Simulation summary

AgAuSn2Sb2 [P-4m2] was studied in AM05, where its energy of mixing from AgSnSb and AuSnSb in the F-43m structure equals 1.01 meV/atom.